Simulation summary

| Formula | Space group | Case | Functional | Calculated band gap E<sub>g</sub> [eV] |
|---|---|---|---|---|
| PbAt2 | R-3m | - | LDA (VWN) | 1.39 |
| LaAg3Sb2 | P-3m1 | (10-10) surface, 16.0 Å film | PBEsol+D3 | 0.00 |
| MgBeZn<sub>2</sub>O<sub>4</sub>(100) | I-42m | 4.4-Å-thick slab | DFT-PBEsol | 0.50 |
| Cu4Zn2SiGeS8 | C2 | - | DFT-HSE06 | 2.15 |